DFT results

1. amorphous SiOₓ with x = 1.5 (modelled as Si44O66), reaction Si-O + HCl → Si-Cl + H-O of one molecule with one Si-O bond, at one 1.63 Å bond picked as typical, with the attacked Si bonded to 4 O, and the leaving O to 2 Si at an angle of 156° to the bond: rev-vdW-DF2 on r2SCAN+rVV10 geometries (remark: not checked against measurements; the glass is a bond-switching model) insertion energy of the intact molecule from the gas phase to a site beside the bond in the empty glass -0.02 eV
2. Si2N2O (Cmc2_1, No. 36), phosphorus on the silicon site neighboring carbon on the nitrogen site, in its lowest form at each charge: r2SCAN (remark: its two charges lie on unlike sites or axes; not checked against measurements) E(0/1+) - E_VBM 0.83 eV, pressure coefficient of the (+1/0) transition level relative to the valence band maximum 12 meV/GPa, pressure derivative of the (+1/0) level depth below the conduction-band minimum 54 meV/GPa
3. amorphous InGaZnO4 slab bearing 6.9 OH per square nanometer of surface, band of the O-H stretch of weakly hydrogen-bonded OH bonded to Ga (one mode per cell) at the reacting site before the step O-H* + WF6 → O-WF5* + HF, 1.2 nm² cell: rev-vdW-DF2 (remark: one small patch, and a learned potential made the glass) bond length averaged over the stretching bonds 0.974 Å
4. fluorinated rutile SnO2 (110) facet with 9.3 × 10¹⁴ F atoms/cm², reaction Sn(OiPr)3* + F* + iPrOH(g) → Sn(OiPr)4* + HF(g) at a top Sn atom (originally bonded to 5 O and 1 F), 1.29 nm² cell: HSE06-D3(BJ)//r2SCAN+rVV10 (remark: not checked against measurements; a state may be metastable; crowded by its periodic images; sensitive to the slab's thickness) ΔE_rxn for the ligand-uptake step 0.61 eV
5. aqueous cleavage of the In-O bond of In(OH)2(H2O)-OZn(OH)(H2O)2 (a cluster model of an oxide of In, Ga, Zn or Sn, such as IGZO or ITO) by H2O2 (keeping its O-O bond), 3 further explicit waters, etchant at 1 mol/L, a path on which the metal first binds the new group: LC-ωPBE-D3(BJ)/SMD//B3LYP-D4 (remark: this method missed its lab check; the metal has fewer neighbors than in many solids, so may react far more easily than its film; the metal may hold too few waters; ωB97M-V's barriers on metals are below measured ones; forms with a further bridge, which can be much lower, were left out) common logarithm of the transition-state theory (TST) rate per bond per second in 1 molar etchant at 25 °C 6.3
6. Si replacing C near the interface between nitrided SiO2 and the 4H-SiC(11-20) substrate, 3.8 Å into the 4H-SiC from interface 2, at a site bonded to 4 Si: HSE06 (remark: one site in one model) total spin magnetic moment (q = 0) 0.00 μ_B, shortest bond length of the Si atom, to Si, charge state 0 2.144 Å, q_IAO(Si), charge state 0 -0.27 e
7. Si3H8* → SiH3SiH2SiH2* + H* step on Si-terminated CoSi2(111) at an N,N'-diisopropylacetamidinate (iPr-amd) precoverage of 1.3 nm⁻², 1.49 nm² cell, iPr-amd: N,N'-diisopropylacetamidinate: harmonic transition-state theory on optB88-vdW//rev-vdW-DF2 (remark: the same calculation in rev-vdW-DF2 missed its lab check on clean surfaces' barriers) base-10 logarithm of the forward reaction rate constant in s⁻¹ at 200 °C 5.0, base-10 logarithm of the forward reaction rate constant in s⁻¹ at 300 °C 6.2, base-10 logarithm of the forward reaction rate constant in s⁻¹ at 400 °C 7.0, base-10 logarithm of the per-site reverse rate constant in s⁻¹ at 300 °C and unit coverages 1.5, log10 of the reactive uptake coefficient at 300 °C, excluding site blocking by the layer -5.8
8. dissociation of adsorbed SiHBr3 into adsorbed SiHBr2 and Br on Si/Ti-terminated C54 TiSi2(131) (a < b < c setting): optB88-vdW//rev-vdW-DF2 (remark: the same calculation in rev-vdW-DF2 missed its lab check; it probably has a faster way to split; further bonds break past the saddle) forward activation barrier from the adsorbed reactant 0.02 eV, ETS − E(gas-phase reactant) -1.27 eV